1. strontium plutonium oxide SrPuO<sub>4</sub> in R-3m, neutral vacancy on the O sublattice (10-fold site), 24 atoms/cell: N12 net spin moment of the cell 9.999 μB, largest spin moment on one atom 3.198 μB
2. tantalum niobium oxide TaNbO<sub>5</sub> in C2, H dopant on an O site (site 1 of 6), 1 out of 20: r²SCAN+D3(BJ) net spin moment of the cell 0.998 μB